| Crystal | System | Theory | Remark | Bond dissociation energy at 0 K [eV] |
|---|---|---|---|---|
| gas-phase dissociation GeH3(NEtMe) → GeH3 + NEtMe | - | B2GP-PLYP-D3(BJ)//ωB97X-D3(BJ) | not checked against measurements | 3.03 |
| gas-phase dissociation Zr(iPr)Cl3 → Zr(iPr)Cl2 + Cl | - | r²SCAN-D4//ωB97X-D3(BJ) | not checked against measurements | 5.06 |
| gas-phase dissociation In(NMe2) → In + NMe2 | - | CCSD(T)//ωB97X-D3(BJ) | not checked against measurements | 2.53 |
| the gas-phase dissociation c-Si6H12 → H11Si6 (SMILES [SiH]1[SiH2][SiH2][SiH2][SiH2][SiH2]1) + H | parent molecule: cyclohexasilane | ωB97M-V//ωB97X-D3(BJ) | not checked against measurements | 3.64 |
| dissociation of Ta(SiCl3)Cl4 into Ta(SiCl3)Cl3 and Cl in the gas phase | - | ωB97M-V//ωB97X-D3(BJ) | not checked against measurements | 3.69 |
| gas-phase dissociation Ru(allyl)Cl(CO)3 → Ru(allyl)Cl(CO)2 + CO | - | ωB97M-V//ωB97X-D3(BJ) | not checked against measurements | 1.46 |
| gas-phase dissociation iPr-fmd → (CH3)2CHNCHN + iPr | parent molecule: the neutral radical of the N,N'-diisopropylformamidinato ligand | ωB97M-V//ωB97X-D3(BJ) | not checked against measurements | 3.24 |
| dissociation of CHI into CI and H in the gas phase | - | CCSD(T)//ωB97X-D3(BJ) | not checked against measurements; a ground state's spin is unsure; spin-contaminated | 3.41 |
| gas-phase dissociation GeMe2Et → GeMe2 + C2H5 | - | PBE0-D3(BJ)//ωB97X-D3(BJ) | not checked against measurements; a structure keeps a stray imaginary mode | 1.93 |
| the gas-phase dissociation Ir(acac)(chd) → Ir(acac) + chd | acac: acetylacetonato, chd: 1,3-cyclohexadiene | ωB97M-V//ωB97X-D3(BJ) | not checked against measurements | 4.22 |
| GeF2(NH2) + NH2 dissociation channel of the isolated GeF2(NH2)2 molecule | - | CCSD(T)//ωB97X-D3(BJ) | not checked against measurements | 3.93 |
| gas-phase dissociation SiMe2I2 → SiMe2I + I | - | B2GP-PLYP-D3(BJ)//ωB97X-D3(BJ) | not checked against measurements | 3.28 |
| gas-phase dissociation SeMe(SH) → SeMe + SH | - | CCSD(T)//ωB97X-D3(BJ) | not checked against measurements | 2.36 |
| dissociation of SeI2 into SeI and I in the gas phase | - | CCSD(T)//ωB97X-D3(BJ) | not checked against measurements | 1.46 |
| dissociation of WF5(NH2) into WF4(NH2) and F in the gas phase | - | r²SCAN-D4//ωB97X-D3(BJ) | not checked against measurements | 4.74 |
| reaction ZnF(g) → Zn(g) + F(g) | - | CCSD(T)//ωB97X-D3(BJ) | not checked against measurements | 2.95 |
| dissociation of HfF3Cl into HfF3 and Cl in the gas phase | - | ωB97M-V//ωB97X-D3(BJ) | not checked against measurements | 5.33 |
| gas-phase dissociation GaH2(OEt) → GaH(OEt) + H | - | CCSD(T)//ωB97X-D3(BJ) | not checked against measurements | 3.41 |
| dissociation of CF2I2 into CFI2 and F in the gas phase | - | CCSD(T)//ωB97X-D3(BJ) | not checked against measurements | 4.68 |
| gas-phase dissociation ZnMe(nPr) → ZnMe + nPr | - | PBE0-D3(BJ)//ωB97X-D3(BJ) | not checked against measurements | 2.77 |
| the gas-phase dissociation Ru(CO)3(NH3) → Ru(CO)2(NH3) + CO | - | r²SCAN-D4//ωB97X-D3(BJ) | not checked against measurements | 1.94 |
| the gas-phase dissociation IrS3 → IrS2 + S | - | r²SCAN-D4//ωB97X-D3(BJ) | not checked against measurements | 4.21 |
| gas-phase dissociation phenol → Ph + OH | - | ωB97M-V//ωB97X-D3(BJ) | not checked against measurements | 4.78 |
| gas-phase dissociation AlCl2(OiPr) → AlCl2 + OiPr | - | CCSD(T)//ωB97X-D3(BJ) | not checked against measurements | 5.01 |
| dissociation of TiOI2 into TiOI and I in the gas phase | - | PBE0-D3(BJ)//ωB97X-D3(BJ) | not checked against measurements | 2.99 |
| gas-phase dissociation LaCl2(SMe) → LaCl2 + SMe | - | PBE0-D3(BJ)//ωB97X-D3(BJ) | not checked against measurements | 3.66 |
| Pb(OH) + OH dissociation channel of the isolated Pb(OH)2 molecule | - | r²SCAN-D4//ωB97X-D3(BJ) | not checked against measurements | 3.36 |
| gas-phase dissociation SiH(vinyl) → Si(vinyl) + H | - | B2GP-PLYP-D3(BJ)//ωB97X-D3(BJ) | not checked against measurements | 3.17 |
| AgCl + NH3 dissociation channel of the isolated AgCl(NH3) molecule | - | PBE0-D3(BJ)//ωB97X-D3(BJ) | not checked against measurements | 1.26 |
| the gas-phase dissociation ZrCp2Cl2 → ZrCp2Cl + Cl | - | ωB97M-V//ωB97X-D3(BJ) | not checked against measurements | 4.37 |
| gas-phase dissociation InHMe2 → InMe2 + H | - | CCSD(T)//ωB97X-D3(BJ) | not checked against measurements | 3.02 |
| gas-phase dissociation InMe(OMe) → In(OMe) + CH3 | - | CCSD(T)//ωB97X-D3(BJ) | not checked against measurements | 0.59 |